Calculations on La6Ge2SiSe3 (C2/m) with r2SCAN+rVV10 yield an elastic constant (C46) of -10.0 GPa.
With r2SCAN+rVV10, we obtain for CoSc7Br12 (R-3) an elastic constant (C11) of 58.9 GPa, an elastic constant (C12) of 16.3 GPa, an elastic constant (C13) of 13.7 GPa, an elastic constant (C33) of 59.7 GPa, an elastic constant (C44) of 18.4 GPa and an elastic constant (C14) of 2.6 GPa.
With r2SCAN+rVV10, we obtain for K3AsS3 (P213) an elastic constant (C11) of 33.7 GPa, an elastic constant (C12) of 12.9 GPa and an elastic constant (C44) of 10.0 GPa.
Calculations on KMo3Te3 (P6_3/m) with r2SCAN+rVV10 yield an elastic constant (C11) of 42.0 GPa, an elastic constant (C12) of 17.3 GPa, an elastic constant (C13) of 18.4 GPa, an elastic constant (C33) of 193 GPa and an elastic constant (C44) of 23.7 GPa.
With r2SCAN, we obtain for YMnRuP2 (I-4m2) an elastic constant (C11) of 254 GPa, an elastic constant (C12) of 89.8 GPa, an elastic constant (C13) of 96.6 GPa, an elastic constant (C33) of 195 GPa, an elastic constant (C44) of 90.7 GPa and an elastic constant (C66) of 79.6 GPa.
With r2SCAN, we obtain for Ti3PN2 (P6_3/mmc) an elastic constant (C11) of 377 GPa, an elastic constant (C12) of 109 GPa, an elastic constant (C13) of 179 GPa, an elastic constant (C33) of 399 GPa and an elastic constant (C44) of 161 GPa.
Calculations on Y5Bi4Sb (I4/m) with r2SCAN+rVV10 yield an elastic constant (C16) of 18.9 GPa.
Calculations on BaPtSb2 (P2/m) with r2SCAN+rVV10 yield an elastic constant (C11) of 73.2 GPa, an elastic constant (C12) of 49.0 GPa, an elastic constant (C13) of 34.8 GPa, an elastic constant (C22) of 164 GPa, an elastic constant (C23) of 28.5 GPa and an elastic constant (C33) of 55.4 GPa.
Calculations on V5CrAl2 (I4/mmm) with r2SCAN yield an elastic constant (C11) of 291 GPa, an elastic constant (C12) of 85.0 GPa, an elastic constant (C13) of 104 GPa, an elastic constant (C33) of 228 GPa, an elastic constant (C44) of 107 GPa and an elastic constant (C66) of 110 GPa.
With r2SCAN, we obtain for Sr2GeO4 (P2_1/c) an elastic constant (C46) of -6.3 GPa.
With r2SCAN, we obtain for Ag2BiCuF8 (P-1) an elastic constant (C11) of 94.6 GPa, an elastic constant (C12) of 53.3 GPa, an elastic constant (C13) of 59.9 GPa, an elastic constant (C22) of 103 GPa, an elastic constant (C23) of 58.4 GPa and an elastic constant (C33) of 88.1 GPa.
With r2SCAN, we obtain for CaMg14Zr (P4/mmm) an elastic constant (C11) of 64.8 GPa, an elastic constant (C12) of 22.8 GPa, an elastic constant (C13) of 36.8 GPa, an elastic constant (C33) of 41.0 GPa, an elastic constant (C44) of 39.7 GPa and an elastic constant (C66) of 33.7 GPa.
With r2SCAN, we obtain for ScNbO4 (Cmmm) an elastic constant (C44) of 76.0 GPa, an elastic constant (C55) of 130 GPa and an elastic constant (C66) of 36.9 GPa.
With r2SCAN, we obtain for PdPtGa2 (P21) an elastic constant (C44) of 61.8 GPa, an elastic constant (C55) of 61.3 GPa, an elastic constant (C66) of 62.0 GPa, an elastic constant (C15) of 5.4 GPa, an elastic constant (C25) of 0.2 GPa and an elastic constant (C35) of 0.6 GPa.
With r2SCAN, we obtain for Ni8ZnSi2 (Immm) an elastic constant (C11) of 320 GPa, an elastic constant (C12) of 158 GPa, an elastic constant (C13) of 167 GPa, an elastic constant (C22) of 272 GPa, an elastic constant (C23) of 180 GPa and an elastic constant (C33) of 243 GPa.
Calculations on Ag4Au4Al (I4/mmm) with r2SCAN yield an elastic constant (C11) of 145 GPa, an elastic constant (C12) of 111 GPa, an elastic constant (C13) of 126 GPa, an elastic constant (C33) of 135 GPa, an elastic constant (C44) of 53.1 GPa and an elastic constant (C66) of 32.9 GPa.